Computed values

crystal; system; method; result
protonolysis reaction PtCl2(CO)2 + (CH3)2NNH2 → Pt(CH3N(CH3)NH)Cl(CO)2 + HCl in the gas phase; -; ωB97X-D3(BJ); "internuclear separation of the reacting Pt–Cl bond in the first reactant 2.28 Å; first-reactant Mayer bond order for the Pt–Cl bond that undergoes reaction 0.81; atomic charge of Pt in the first reactant from Hirshfeld population analysis 0.33 e; r(H-N) for the reacting bond of reactant 2 1.01 Å; Mayer bond index for the H-N bond that reacts in the second reactant 0.99"
gaseous PtCl2(cod)⁺; doublet, cation of: dichloro(1,5-cyclooctadiene)platinum; ωB97X-D3(BJ); "distance between the central Pt atom and a coordinating Cl atom 2.318 Å; minimum Pt–C distance between central atom and ligand 2.155 Å; longest Pt–C distance from the central atom to a ligand 2.167 Å; angle Cl-Pt-Cl 67 degrees; Cl-Pt-cod angle 146 degrees"